Computed values

Q: What does DD-r2SCAN give for the Te_O defect in low quartz (silicon dioxide) (net spin 1 μB at charge +3 and 2 μB at charge +2) (remark: it has rearranged away from the named sites; an unsure charge correction; one vibration describes it poorly; such values missed their lab check)?
A: The Huang–Rhys factor for lattice relaxation after the charge-state change +2 → +3, evaluated in charge state +3 is 73, the ħω_eff, charge state q = +3, along the +3/+2 configuration coordinate is 25 meV, the Huang–Rhys factor for lattice relaxation after the charge-state change +3 → +2, evaluated in charge state +2 is 170, the ħω_eff, charge state q = +2, along the +3/+2 configuration coordinate is 14 meV and the emission FWHM at 0 K for electron capture in charge state +3 is 0.67 eV.

Q: What does ωB97X-D3(BJ) give for gaseous MoMeF3⁻ (quartet, anion of: trifluoro(methyl)molybdenum)?
A: The ZPE correction is 1.075 eV, the lowest normal-mode frequency (harmonic) is 32 cm⁻¹ and the ω_max (harmonic) is 3093 cm⁻¹.

Task: estimate the PBE0-D3(BJ) result for gaseous In(iPr)Cl2.
Answer: electric dipole moment 4.34 D, E(HOMO) -7.85 eV, theoretical HOMO–LUMO gap 6.16 eV, zero-point correction 249.6 kJ mol⁻¹, standard molar entropy at 298 K 416 J/(mol K) and calculated harmonic wavenumber of the strongest IR absorption band 358 cm⁻¹

Q: What does r2SCAN-D4//ωB97X-D3(BJ) give for the gas-phase dissociative electron attachment e⁻ + Rh(Me-amd)(CO) → Rh(CO) + Me-amd⁻ (Me-amd: N,N'-dimethylacetamidinato) (remark: not checked against measurements)?
A: The thermodynamic energy threshold E_thr at 0 K is 1.68 eV.

Q: What does PBEsol give for wurtzite ZnO with Mg on 50% of the cation sites, with the dopants filling adjacent basal planes in turn (stress-free, Zn24Mg24O48 cell, uniform polarization reversal through the layered hexagonal structure) (remark: the same calculation in r2SCAN+rVV10 missed its lab check; real films switch at far lower fields)?
A: The intrinsic switching field from the maximum slope of the energy path, forward is 10.0 MV/cm and the theoretical intrinsic coercivity from the steepest slope of the polarization-reversal path, backward is 10.0 MV/cm.

Task: estimate the PBEsol result for Cu_4 on clean W-terminated WC(0001) (lowest form found, unreacted with the surface) (remark: the same calculation in r2SCAN+rVV10 missed its lab check).
Answer: energy gain per atom on clustering of isolated adatoms (positive if clustering is favourable) 0.22 eV, dissociation energy for loss of one atom as an isolated adatom 0.34 eV, formation energy per atom with respect to bulk metal 0.11 eV, per-atom atomization energy of the supported cluster, to free atoms and the bare surface 3.97 eV and E_2 + E_2 − EN (adsorbed clusters, N the total number of atoms) 0.69 eV

Q: What does r2SCAN ΔSCF on HSE06+D3(BJ) geometries give for an O atom (bonded to 1 H at 0.96 Å and 2 Hf at 2.12 to 2.18 Å; 1.2 Å into the amorphous HfO2 from the interface) in a stack of single-layer WS2 with an amorphous HfO2 overlayer (remark: atoms' shifts narrowly missed their lab check; one small model of the interface)?
A: The O 1s binding energy shift relative to the average inside the amorphous HfO2 is 1.58 eV.

Task: estimate the r2SCAN-D4//PBE0-D3(BJ) result for the gas-phase reaction cyclo[CH2CH2CH2CH2CH2] → cyclo[CH2CH2CH2CH2CH] + H.
Answer: reaction enthalpy at 298 K 374.9 kJ mol⁻¹

Task: estimate the HSE06 on r2SCAN geometries result for an O atom (bonded to 3 Ga; 2.40 Å from the defect) at an O vacancy (charge 0; the missing O was bonded to 3 Ga; nearest metals Ga at 1.4 Å, Ga at 1.6 Å, Ga at 2.3 Å, Ga at 3.4 Å and Zn at 3.4 Å) in amorphous ternary oxide containing gallium and zinc in a mole ratio of 2 to 1 (remark: such values missed their lab check; a learned potential made the glass).
Answer: electric quadrupole coupling constant C_Q of the O-17 nucleus 5.84 MHz

Task: estimate the r2SCAN+rVV10 with HSE06 band edges result for the Sn_Te defect in sphalerite-type cadmium(II) telluride (remark: a further charge may be stable).
Answer: q_max (stable charge states) 2 e

Task: estimate the non-spin-polarized r2SCAN+rVV10//rev-vdW-DF2 in VASP result for the reaction Al(CH3CH(CH3)O)(CH3)2* → Al(CH3)2* + CH3CH(CH3)O* on γ-TiAl(110) (remark: the same calculation in rev-vdW-DF2 missed its lab check; these minima needn't be the lowest).
Answer: intrinsic forward barrier from the minimum immediately before the transition state 0.850 eV and reverse barrier from the local minimum just after the transition state 0.544 eV

Q: What does HSE06 give for N on Si's site in zinc-blende SiGe (F-43m) (an ordered alloy, charge 0, spin 1/2, about Td symmetry, nucleus: Ge with 4 Si at 2.40 to 2.41 Å, 7.05 Å from the atom with the most spin, mean of 12 alike) (remark: rough, as it's sensitive to the k-mesh; the isotropic part lacks core polarization)?
A: The isotropic ⁷³Ge hyperfine constant is -4.19 MHz and the ⁷³Ge axial hyperfine parameter b (defined by A∥ = a + 2b) is -0.03 MHz.